First-principles data

- AuCuRh8 (P4/m): LAK (remark: doubtful: it includes the strain energy of another functional's geometry) ΔE_mix vs. I4/m Rh4Cu and I4/m Rh4Au -1.599 meV/atom